Computed values

binary-encounter-Bethe (BEB) theory on G0W0 levels//ωB97X-D3(BJ) predicts that gaseous IrS2 (name: iridium disulfide) (remark: not checked against measurements; spin-contaminated) has a total electron-impact ionization cross section at 10 eV of 0.288 Å², a total electron-impact ionization cross section at 12 eV of 1.38 Å², a total electron-impact ionization cross section at 15 eV of 3.69 Å², a total electron-impact ionization cross section at 20 eV of 7.02 Å², a total electron-impact ionization cross section at 30 eV of 11.1 Å² and a total electron-impact ionization cross section at 50 eV of 13.8 Å².

binary-encounter-Bethe (BEB) theory on G0W0 levels//ωB97X-D3(BJ) predicts that gaseous SiF(OH)2 (name: fluorodihydroxosilicon) (remark: not checked against measurements) has a total electron-impact ionization cross section at 10 eV of 0.0635 Å², a total electron-impact ionization cross section at 12 eV of 0.220 Å², a total electron-impact ionization cross section at 15 eV of 0.624 Å², a total electron-impact ionization cross section at 20 eV of 1.96 Å², a total electron-impact ionization cross section at 30 eV of 4.36 Å² and a total electron-impact ionization cross section at 50 eV of 6.70 Å².

binary-encounter-Bethe (BEB) theory on G0W0 levels//ωB97X-D3(BJ) predicts that gaseous Ni(OH) (name: hydroxonickel) (remark: not checked against measurements) has a total electron-impact ionization cross section at 10 eV of 0.149 Å², a total electron-impact ionization cross section at 12 eV of 0.609 Å², a total electron-impact ionization cross section at 15 eV of 1.41 Å², a total electron-impact ionization cross section at 20 eV of 2.65 Å², a total electron-impact ionization cross section at 30 eV of 4.29 Å² and a total electron-impact ionization cross section at 50 eV of 5.91 Å².

binary-encounter-Bethe (BEB) theory on G0W0 levels//ωB97X-D3(BJ) gives gaseous RuI2 (name: ruthenium diiodide) (remark: not checked against measurements) a total electron-impact ionization cross section at 10 eV of 0.199 Å², a total electron-impact ionization cross section at 12 eV of 2.14 Å², a total electron-impact ionization cross section at 15 eV of 5.44 Å², a total electron-impact ionization cross section at 20 eV of 9.58 Å², a total electron-impact ionization cross section at 30 eV of 14.2 Å² and a total electron-impact ionization cross section at 50 eV of 16.8 Å².

binary-encounter-Bethe (BEB) theory on G0W0 levels//ωB97X-D3(BJ) gives gaseous Y(iPr)Cl2 (name: dichloro(isopropyl)yttrium) (remark: not checked against measurements) a total electron-impact ionization cross section at 10 eV of 0.274 Å², a total electron-impact ionization cross section at 12 eV of 1.03 Å², a total electron-impact ionization cross section at 15 eV of 3.88 Å², a total electron-impact ionization cross section at 20 eV of 8.75 Å², a total electron-impact ionization cross section at 30 eV of 15.1 Å² and a total electron-impact ionization cross section at 50 eV of 20.0 Å².

binary-encounter-Bethe (BEB) theory on G0W0 levels//ωB97X-D3(BJ) predicts that gaseous PhEt (name: ethylbenzene) (remark: not checked against measurements) has a total electron-impact ionization cross section at 10 eV of 0.342 Å², a total electron-impact ionization cross section at 12 eV of 1.07 Å², a total electron-impact ionization cross section at 15 eV of 3.16 Å², a total electron-impact ionization cross section at 20 eV of 7.55 Å², a total electron-impact ionization cross section at 30 eV of 14.0 Å² and a total electron-impact ionization cross section at 50 eV of 19.2 Å².

binary-encounter-Bethe (BEB) theory on G0W0 levels//ωB97X-D3(BJ) predicts that gaseous SiMe2(NMe2)2 (name: bis(dimethylamino)dimethylsilane) (remark: not checked against measurements) has a total electron-impact ionization cross section at 10 eV of 0.577 Å², a total electron-impact ionization cross section at 12 eV of 1.39 Å², a total electron-impact ionization cross section at 15 eV of 3.90 Å², a total electron-impact ionization cross section at 20 eV of 10.1 Å², a total electron-impact ionization cross section at 30 eV of 19.0 Å² and a total electron-impact ionization cross section at 50 eV of 26.0 Å².

binary-encounter-Bethe (BEB) theory on G0W0 levels//ωB97X-D3(BJ) predicts that gaseous Zn(OH) (name: hydroxozinc) (remark: not checked against measurements) has a total electron-impact ionization cross section at 10 eV of 0.146 Å², a total electron-impact ionization cross section at 12 eV of 0.458 Å², a total electron-impact ionization cross section at 15 eV of 1.10 Å², a total electron-impact ionization cross section at 20 eV of 2.13 Å², a total electron-impact ionization cross section at 30 eV of 3.60 Å² and a total electron-impact ionization cross section at 50 eV of 4.95 Å².

binary-encounter-Bethe (BEB) theory on G0W0 levels//ωB97X-D3(BJ) gives gaseous MoO(OH) (name: hydroxooxomolybdenum) (remark: not checked against measurements) a total electron-impact ionization cross section at 10 eV of 0.270 Å², a total electron-impact ionization cross section at 12 eV of 0.702 Å², a total electron-impact ionization cross section at 15 eV of 1.85 Å², a total electron-impact ionization cross section at 20 eV of 3.78 Å², a total electron-impact ionization cross section at 30 eV of 6.27 Å² and a total electron-impact ionization cross section at 50 eV of 8.36 Å².

binary-encounter-Bethe (BEB) theory on G0W0 levels//ωB97X-D3(BJ) gives gaseous RuClBr2 (name: dibromochlororuthenium) (remark: not checked against measurements) a total electron-impact ionization cross section at 10 eV of 0.0263 Å², a total electron-impact ionization cross section at 12 eV of 0.749 Å², a total electron-impact ionization cross section at 15 eV of 3.49 Å², a total electron-impact ionization cross section at 20 eV of 7.81 Å², a total electron-impact ionization cross section at 30 eV of 13.0 Å² and a total electron-impact ionization cross section at 50 eV of 16.7 Å².

binary-encounter-Bethe (BEB) theory on G0W0 levels//ωB97X-D3(BJ) predicts that gaseous CoMe2 (name: dimethylcobalt) (remark: not checked against measurements) has a total electron-impact ionization cross section at 10 eV of 0.141 Å², a total electron-impact ionization cross section at 12 eV of 0.587 Å², a total electron-impact ionization cross section at 15 eV of 1.72 Å², a total electron-impact ionization cross section at 20 eV of 3.84 Å², a total electron-impact ionization cross section at 30 eV of 6.84 Å² and a total electron-impact ionization cross section at 50 eV of 9.40 Å².

binary-encounter-Bethe (BEB) theory on G0W0 levels//ωB97X-D3(BJ) predicts that gaseous NiS (name: nickel monosulfide) (remark: not checked against measurements) has a total electron-impact ionization cross section at 10 eV of 0.280 Å², a total electron-impact ionization cross section at 12 eV of 1.04 Å², a total electron-impact ionization cross section at 15 eV of 2.21 Å², a total electron-impact ionization cross section at 20 eV of 3.73 Å², a total electron-impact ionization cross section at 30 eV of 5.79 Å² and a total electron-impact ionization cross section at 50 eV of 7.48 Å².

binary-encounter-Bethe (BEB) theory on G0W0 levels//ωB97X-D3(BJ) gives gaseous TeOCl (name: chlorooxotellurium) (remark: not checked against measurements) a total electron-impact ionization cross section at 10 eV of 0.0718 Å², a total electron-impact ionization cross section at 12 eV of 0.368 Å², a total electron-impact ionization cross section at 15 eV of 1.64 Å², a total electron-impact ionization cross section at 20 eV of 3.91 Å², a total electron-impact ionization cross section at 30 eV of 6.90 Å² and a total electron-impact ionization cross section at 50 eV of 9.24 Å².

binary-encounter-Bethe (BEB) theory on G0W0 levels//ωB97X-D3(BJ) gives gaseous VOBr (name: bromooxovanadium) (remark: not checked against measurements) a total electron-impact ionization cross section at 10 eV of 0.0391 Å², a total electron-impact ionization cross section at 12 eV of 0.594 Å², a total electron-impact ionization cross section at 15 eV of 2.10 Å², a total electron-impact ionization cross section at 20 eV of 4.33 Å², a total electron-impact ionization cross section at 30 eV of 7.08 Å² and a total electron-impact ionization cross section at 50 eV of 9.19 Å².

binary-encounter-Bethe (BEB) theory on G0W0 levels//ωB97X-D3(BJ) predicts that gaseous Ti(MeCp)Br3 (name: tribromo(methylcyclopentadienyl)titanium) (remark: not checked against measurements) has a total electron-impact ionization cross section at 10 eV of 0.278 Å², a total electron-impact ionization cross section at 12 eV of 2.18 Å², a total electron-impact ionization cross section at 15 eV of 6.62 Å², a total electron-impact ionization cross section at 20 eV of 13.8 Å², a total electron-impact ionization cross section at 30 eV of 23.2 Å² and a total electron-impact ionization cross section at 50 eV of 30.1 Å².

binary-encounter-Bethe (BEB) theory on G0W0 levels//ωB97X-D3(BJ) gives gaseous GeN (name: germanium mononitride) (remark: not checked against measurements) a total electron-impact ionization cross section at 10 eV of 0.0412 Å², a total electron-impact ionization cross section at 12 eV of 0.567 Å², a total electron-impact ionization cross section at 15 eV of 1.46 Å², a total electron-impact ionization cross section at 20 eV of 2.85 Å², a total electron-impact ionization cross section at 30 eV of 4.49 Å² and a total electron-impact ionization cross section at 50 eV of 5.60 Å².

binary-encounter-Bethe (BEB) theory on G0W0 levels//ωB97X-D3(BJ) gives gaseous IrF(CO)3 (name: tricarbonylfluoroiridium) (remark: not checked against measurements) a total electron-impact ionization cross section at 10 eV of 0.146 Å², a total electron-impact ionization cross section at 12 eV of 0.815 Å², a total electron-impact ionization cross section at 15 eV of 2.08 Å², a total electron-impact ionization cross section at 20 eV of 4.77 Å², a total electron-impact ionization cross section at 30 eV of 9.68 Å² and a total electron-impact ionization cross section at 50 eV of 14.3 Å².

binary-encounter-Bethe (BEB) theory on G0W0 levels//ωB97X-D3(BJ) predicts that gaseous Me2NNH2 (name: 1,1-dimethylhydrazine) (remark: not checked against measurements) has a total electron-impact ionization cross section at 10 eV of 0.128 Å², a total electron-impact ionization cross section at 12 eV of 0.593 Å², a total electron-impact ionization cross section at 15 eV of 1.48 Å², a total electron-impact ionization cross section at 20 eV of 3.79 Å², a total electron-impact ionization cross section at 30 eV of 7.39 Å² and a total electron-impact ionization cross section at 50 eV of 10.5 Å².

binary-encounter-Bethe (BEB) theory on G0W0 levels//ωB97X-D3(BJ) gives gaseous SiFClBr (name: bromochlorofluorosilyl radical) (remark: not checked against measurements) a total electron-impact ionization cross section at 10 eV of 0.0363 Å², a total electron-impact ionization cross section at 12 eV of 0.290 Å², a total electron-impact ionization cross section at 15 eV of 1.61 Å², a total electron-impact ionization cross section at 20 eV of 4.18 Å², a total electron-impact ionization cross section at 30 eV of 7.73 Å² and a total electron-impact ionization cross section at 50 eV of 10.5 Å².

binary-encounter-Bethe (BEB) theory on G0W0 levels//ωB97X-D3(BJ) predicts that gaseous C3F3 (name: trifluoropropargyl radical) (remark: not checked against measurements) has a total electron-impact ionization cross section at 10 eV of 0.0327 Å², a total electron-impact ionization cross section at 12 eV of 0.190 Å², a total electron-impact ionization cross section at 15 eV of 0.753 Å², a total electron-impact ionization cross section at 20 eV of 1.88 Å², a total electron-impact ionization cross section at 30 eV of 4.41 Å² and a total electron-impact ionization cross section at 50 eV of 7.12 Å².

binary-encounter-Bethe (BEB) theory on G0W0 levels//ωB97X-D3(BJ) gives gaseous BMe(OH2) (name: aqua(methyl)boron) (remark: not checked against measurements) a total electron-impact ionization cross section at 10 eV of 0.0882 Å², a total electron-impact ionization cross section at 12 eV of 0.468 Å², a total electron-impact ionization cross section at 15 eV of 1.18 Å², a total electron-impact ionization cross section at 20 eV of 2.85 Å², a total electron-impact ionization cross section at 30 eV of 5.37 Å² and a total electron-impact ionization cross section at 50 eV of 7.46 Å².

binary-encounter-Bethe (BEB) theory on G0W0 levels//ωB97X-D3(BJ) gives gaseous Si(OMe)(OEt) (name: ethoxo(methoxo)silicon) (remark: not checked against measurements) a total electron-impact ionization cross section at 10 eV of 0.123 Å², a total electron-impact ionization cross section at 12 eV of 0.606 Å², a total electron-impact ionization cross section at 15 eV of 2.07 Å², a total electron-impact ionization cross section at 20 eV of 5.34 Å², a total electron-impact ionization cross section at 30 eV of 10.3 Å² and a total electron-impact ionization cross section at 50 eV of 14.5 Å².

binary-encounter-Bethe (BEB) theory on G0W0 levels//ωB97X-D3(BJ) gives gaseous BClI2 (name: chlorodiiodoborane) (remark: not checked against measurements) a total electron-impact ionization cross section at 10 eV of 0.0552 Å², a total electron-impact ionization cross section at 12 eV of 1.36 Å², a total electron-impact ionization cross section at 15 eV of 4.05 Å², a total electron-impact ionization cross section at 20 eV of 8.12 Å², a total electron-impact ionization cross section at 30 eV of 12.9 Å² and a total electron-impact ionization cross section at 50 eV of 15.8 Å².

binary-encounter-Bethe (BEB) theory on G0W0 levels//ωB97X-D3(BJ) predicts that gaseous TiMeCl2 (name: dichloro(methyl)titanium) (remark: not checked against measurements) has a total electron-impact ionization cross section at 10 eV of 0.0426 Å², a total electron-impact ionization cross section at 12 eV of 0.272 Å², a total electron-impact ionization cross section at 15 eV of 2.13 Å², a total electron-impact ionization cross section at 20 eV of 5.56 Å², a total electron-impact ionization cross section at 30 eV of 9.93 Å² and a total electron-impact ionization cross section at 50 eV of 13.2 Å².

binary-encounter-Bethe (BEB) theory on G0W0 levels//ωB97X-D3(BJ) predicts that gaseous Zn(O2CH) (name: (formato)zinc) (remark: not checked against measurements) has a total electron-impact ionization cross section at 10 eV of 0.168 Å², a total electron-impact ionization cross section at 12 eV of 0.450 Å², a total electron-impact ionization cross section at 15 eV of 1.20 Å², a total electron-impact ionization cross section at 20 eV of 2.61 Å², a total electron-impact ionization cross section at 30 eV of 4.91 Å² and a total electron-impact ionization cross section at 50 eV of 7.14 Å².

binary-encounter-Bethe (BEB) theory on Hartree-Fock orbitals with an ωB97M-V threshold gives gaseous Rh(C2H4)(CO) (name: carbonyl(ethylene)rhodium) (remark: not checked against measurements) a total electron-impact ionization cross section at 10 eV of 0.401 Å² and a total electron-impact ionization cross section at 12 eV of 1.17 Å².

binary-encounter-Bethe (BEB) theory on Hartree-Fock orbitals with an ωB97M-V threshold gives gaseous V(NtBu)H3 (name: (tert-butylimido)trihydridovanadium) (remark: not checked against measurements; its ionization threshold is unsure) a total electron-impact ionization cross section at 10 eV of 0.00390 Å², a total electron-impact ionization cross section at 12 eV of 0.428 Å², a total electron-impact ionization cross section at 15 eV of 1.92 Å², a total electron-impact ionization cross section at 20 eV of 5.69 Å², a total electron-impact ionization cross section at 30 eV of 11.2 Å² and a total electron-impact ionization cross section at 50 eV of 15.8 Å².

binary-encounter-Bethe (BEB) theory on G0W0 levels//ωB97X-D3(BJ) predicts that gaseous SiClBrI (name: bromochloroiodosilyl radical) (remark: not checked against measurements) has a total electron-impact ionization cross section at 10 eV of 0.145 Å², a total electron-impact ionization cross section at 12 eV of 1.09 Å², a total electron-impact ionization cross section at 15 eV of 3.82 Å², a total electron-impact ionization cross section at 20 eV of 8.03 Å², a total electron-impact ionization cross section at 30 eV of 13.0 Å² and a total electron-impact ionization cross section at 50 eV of 16.1 Å².

binary-encounter-Bethe (BEB) theory on Hartree-Fock orbitals with an ωB97M-V threshold gives gaseous Y(NH2)(OiPr)2 (name: amidodiisopropoxoyttrium) (remark: not checked against measurements) a total electron-impact ionization cross section at 10 eV of 0.225 Å², a total electron-impact ionization cross section at 12 eV of 0.870 Å², a total electron-impact ionization cross section at 15 eV of 2.92 Å², a total electron-impact ionization cross section at 20 eV of 8.30 Å², a total electron-impact ionization cross section at 30 eV of 16.4 Å² and a total electron-impact ionization cross section at 50 eV of 23.6 Å².

binary-encounter-Bethe (BEB) theory on G0W0 levels//ωB97X-D3(BJ) predicts that gaseous Al(NEtMe)3 (name: tris(ethylmethylamido)aluminium) (remark: not checked against measurements) has a total electron-impact ionization cross section at 10 eV of 0.931 Å², a total electron-impact ionization cross section at 12 eV of 2.13 Å², a total electron-impact ionization cross section at 15 eV of 5.83 Å², a total electron-impact ionization cross section at 20 eV of 14.3 Å², a total electron-impact ionization cross section at 30 eV of 26.5 Å² and a total electron-impact ionization cross section at 50 eV of 36.2 Å².

binary-encounter-Bethe (BEB) theory on G0W0 levels//ωB97X-D3(BJ) gives gaseous GaPhCl2 (name: dichloro(phenyl)gallium) (remark: not checked against measurements) a total electron-impact ionization cross section at 10 eV of 0.0758 Å², a total electron-impact ionization cross section at 12 eV of 0.844 Å², a total electron-impact ionization cross section at 15 eV of 3.61 Å², a total electron-impact ionization cross section at 20 eV of 8.82 Å², a total electron-impact ionization cross section at 30 eV of 16.0 Å² and a total electron-impact ionization cross section at 50 eV of 21.7 Å².